Calculated properties

crystal, symmetry, case, method, remark, result
Rh2Ru5(100) slab, "C2/m, No. 12", 13.2 Å thin film, PET-OMat-S (machine-learned potential), -, surface energy γ 2.60 J/m²
2H-lead iodide, "P-3m1, No. 164", "two-dimensional (2D) nanosheet, number of layers: 2", CHGNet 0.3.0+D3(BJ) (machine-learned potential), without LO-TO splitting, maximum zone-center phonon frequency (no LO-TO splitting) 98 cm⁻¹
SnGe2N4(010) slab, "P21/m, No. 11", 4.8 Å thin film, DFT (PBE), -, surface energy γ 1.73 J/m²
Mg6AsP2Br3, R32, -, DFT (PBE), -, volume per atom 25.5 A^3/atom